Computed values

wurtzite Al0.67Sc0.33N doped with 8.33% La on the cation sites, (0001) epitaxial film, +3% biaxial strain, alloy modeled by one Al28Sc16La4N48 SQS by r2SCAN+rVV10 (remark: this method missed its lab check) -> high-frequency relative permittivity ε_∞ perpendicular to c 5.50, ε_∞,∥ 5.69
vacancy-compensated Zn-doped wurtzite Al0.75Sc0.25N (Zn on 12.5% of cation sites, vacancies on 4.17% of N sites), no applied stress, one SQS realization with cell contents Al30Sc12Zn6N46 by r2SCAN+rVV10 (remark: this method missed its lab check) -> high-frequency relative permittivity ε_∞ perpendicular to c 5.12, ε_∞,∥ 5.40
wurtzite Al0.67Sc0.33N with Mg on 2.08% of the cation sites and Ti on 2.08% of the cation sites, stress-free, one quasi-random Al30Sc16TiMgN48 cell by r2SCAN+rVV10 (remark: this method missed its lab check) -> high-frequency relative permittivity ε_∞ perpendicular to c 5.05, ε_∞,∥ 5.33
Al-doped wurtzite Zn0.67Mg0.33O with Al on 4.17% of cation sites and charge-compensating vacancies on 2.08% of cation sites, no applied stress, one SQS realization with cell contents Zn29Mg16Al2O48 by DFT-PBEsol (remark: the same calculation in r2SCAN+rVV10 missed its lab check) -> high-frequency relative permittivity ε_∞ perpendicular to c 3.96, ε_∞,∥ 4.04
wurtzite Al0.75Sc0.25N doped with 16.7% Ga on the cation sites, (0001) epitaxial film, -2% biaxial strain, alloy modeled by one Al28Sc12Ga8N48 SQS by r2SCAN+rVV10 (remark: this method missed its lab check) -> high-frequency relative permittivity ε_∞ perpendicular to c 4.94, ε_∞,∥ 5.16
wurtzite Al0.67Sc0.33N doped with 8.33% Y on the cation sites, (0001) epitaxial film, 0% biaxial strain, alloy modeled by one Al28Sc16Y4N48 SQS by DFT-PBEsol (remark: the same calculation in r2SCAN+rVV10 missed its lab check) -> high-frequency relative permittivity ε_∞ perpendicular to c 5.68, ε_∞,∥ 5.95
Hf-doped wurtzite AlN with Hf on 6.25% of cation sites and charge-compensating vacancies on 2.08% of cation sites, (0001) epitaxial film, -1% biaxial strain, alloy modeled by one Al44Hf3N48 SQS by DFT (LDA) (remark: the same calculation in r2SCAN+rVV10 missed its lab check) -> high-frequency relative permittivity ε_∞ perpendicular to c 4.68, ε_∞,∥ 4.92
Zr-doped wurtzite GaN with Zr on 12.5% of cation sites and charge-compensating vacancies on 4.17% of cation sites, no applied stress, one SQS realization with cell contents Ga40Zr6N48 by DFT-PBEsol (remark: the same calculation in r2SCAN+rVV10 missed its lab check) -> high-frequency relative permittivity ε_∞ perpendicular to c 6.21, ε_∞,∥ 6.38
wurtzite ZnO doped with 25% Ca on the cation sites, (0001) epitaxial film, -3% biaxial strain, alloy modeled by one Zn36Ca12O48 SQS by r2SCAN+rVV10 (remark: this method missed its lab check) -> high-frequency relative permittivity ε_∞ perpendicular to c 3.91, ε_∞,∥ 4.02
wurtzite GaN doped with 16.7% Lu on the cation sites, no applied stress, one SQS realization with cell contents Ga40Lu8N48 by r2SCAN+rVV10 (remark: this method missed its lab check) -> high-frequency relative permittivity ε_∞ perpendicular to c 5.64, ε_∞,∥ 5.78
wurtzite GaN with 4.17% Mg on the cation sublattice and 4.17% O on the anion sublattice, no applied stress, one SQS realization with cell contents Ga46Mg2N46O2 by DFT-PBEsol (remark: the same calculation in r2SCAN+rVV10 missed its lab check) -> high-frequency relative permittivity ε_∞ perpendicular to c 5.76, ε_∞,∥ 5.93
wurtzite GaN doped with 4.17% Sc on the cation sites, no applied stress, one SQS realization with cell contents Ga46Sc2N48 by DFT-HSE06 (remark: the same calculation in r2SCAN+rVV10 missed its lab check) -> high-frequency relative permittivity ε_∞ perpendicular to c 5.13, ε_∞,∥ 5.26
Zn-Zr co-doped wurtzite Al0.75Sc0.25N with 2.08% Zn and 2.08% Zr on the cation sites, no applied stress, one SQS realization with cell contents Al34Sc12ZrZnN48 by DFT (LDA) (remark: the same calculation in r2SCAN+rVV10 missed its lab check) -> high-frequency relative permittivity ε_∞ perpendicular to c 5.28, ε_∞,∥ 5.54
wurtzite Al0.67Sc0.33N with 2.08% Ca on the cation sublattice and 2.08% O on the anion sublattice, no applied stress, one SQS realization with cell contents Al31Sc16CaN47O by DFT-HSE06 (remark: the same calculation in r2SCAN+rVV10 missed its lab check) -> high-frequency relative permittivity ε_∞ perpendicular to c 4.73, ε_∞,∥ 4.93
wurtzite AlN with 2.08% of the anions replaced by P, fully relaxed Al48PN47 supercell by DFT-r2SCAN (remark: the same calculation in r2SCAN+rVV10 missed its lab check) -> high-frequency relative permittivity ε_∞ perpendicular to c 4.28, ε_∞,∥ 4.48
wurtzite GaN doped with 4.17% Dy on the cation sites, no applied stress, one SQS realization with cell contents Ga46Dy2N48 by DFT (LDA) (remark: the same calculation in r2SCAN+rVV10 missed its lab check) -> high-frequency relative permittivity ε_∞ perpendicular to c 5.79, ε_∞,∥ 5.95
wurtzite GaN doped with 16.7% Sc on the cation sites, (0001) epitaxial film, +3% biaxial strain, alloy modeled by one Ga40Sc8N48 SQS by r2SCAN+rVV10 (remark: this method missed its lab check) -> high-frequency relative permittivity ε_∞ perpendicular to c 5.80, ε_∞,∥ 5.84
wurtzite AlN doped with 33.3% Sb on the cation sites, no applied stress, one SQS realization with cell contents Al32Sb16N48 by DFT-r2SCAN (remark: the same calculation in r2SCAN+rVV10 missed its lab check; the gap is narrow, which makes responses unsure) -> high-frequency relative permittivity ε_∞ perpendicular to c 9.17, ε_∞,∥ 8.26
Ca-Ti co-doped wurtzite GaN with 12.5% Ca and 12.5% Ti on the cation sites, no applied stress, one SQS realization with cell contents Ga36Ca6Ti6N48 by DFT-HSE06 (remark: the same calculation in r2SCAN+rVV10 missed its lab check) -> high-frequency relative permittivity ε_∞ perpendicular to c 5.45, ε_∞,∥ 5.60
wurtzite AlN doped with 4.17% La on the cation sites, no applied stress, one SQS realization with cell contents Al46La2N48 by DFT (LDA) (remark: the same calculation in r2SCAN+rVV10 missed its lab check) -> high-frequency relative permittivity ε_∞ perpendicular to c 4.74, ε_∞,∥ 4.93
Si-doped wurtzite Al0.75Sc0.25N with Si on 6.25% of cation sites and charge-compensating vacancies on 2.08% of cation sites, (0001) epitaxial film, +1% biaxial strain, alloy modeled by one Al32Sc12Si3N48 SQS by r2SCAN+rVV10 (remark: this method missed its lab check) -> high-frequency relative permittivity ε_∞ perpendicular to c 4.82, ε_∞,∥ 5.04
Zn-Hf co-doped wurtzite GaN with 16.7% Zn and 16.7% Hf on the cation sites, no applied stress, one SQS realization with cell contents Ga32Zn8Hf8N48 by DFT-PBEsol (remark: the same calculation in r2SCAN+rVV10 missed its lab check) -> high-frequency relative permittivity ε_∞ perpendicular to c 6.49, ε_∞,∥ 6.73
Ca-Si co-doped wurtzite Al0.67Sc0.33N with 4.17% Ca and 4.17% Si on the cation sites, no applied stress, one SQS realization with cell contents Al28Sc16Si2Ca2N48 by r2SCAN+rVV10 (remark: this method missed its lab check) -> high-frequency relative permittivity ε_∞ perpendicular to c 5.02, ε_∞,∥ 5.24
wurtzite Al0.67Sc0.33N with Zn on 8.33% of the cation sites and Si on 8.33% of the cation sites, stress-free, one quasi-random Al24Sc16Si4Zn4N48 cell by DFT-r2SCAN (remark: the same calculation in r2SCAN+rVV10 missed its lab check) -> high-frequency relative permittivity ε_∞ perpendicular to c 5.12, ε_∞,∥ 5.37